Simulation summary

LDA predicts that a (100)-oriented surface of ordered Hg₀.₅Zn₀.₅S in Pmn2₁ (9.8 Å film) has a conduction band minimum below the vacuum level of 4.86 eV.
HSE06 gives Sn-site Lu (LuSn) in pyrite-type tin(IV) oxide (1 in 8) a calculated maximum bandgap in the neighbourhood of the Fermi energy of 2.656 eV, a calculated energy of the lowest unoccupied state relative to the highest occupied state of 0.000 eV, a total spin magnetic moment of the cell of 1 Bohr magnetons and a maximum local spin moment of 0.100 Bohr magnetons. In the lab, SnO2 (P42/mnm) shows a band gap of 3.6 eV (n-type).
HSE12s predicts that a neutral Se-on-Si antisite (next to 2 Se and 2 Si) in a sheet of Si2Se (24-atom cell) has a calculated maximum bandgap in the neighbourhood of the Fermi energy of 0.581 eV and a calculated energy of the lowest unoccupied state relative to the highest occupied state of 0.581 eV.
r2SCAN gives In-site Sn (SnIn) (9-fold site) in LaPtIn₃ intermetallic in I4mm (1 in 15) an electronic DOS in a window of about ±0.4 eV centered on the Fermi energy of 0.433 states/eV per atom.